First-principles data

subsurface interstitial H under the N-terminated ε-TaN(10-11) surface (the most weakly bound atom of an adsorbed layer of 9.5 H atoms/nm² (8 per cell), with the others left on the surface, most stable site 2.15 to 4.3 Å deep) was studied in rev-vdW-DF2 (remark: this method missed its lab check on pure metals), where its energy relative to H on the surface equals 0.83 eV.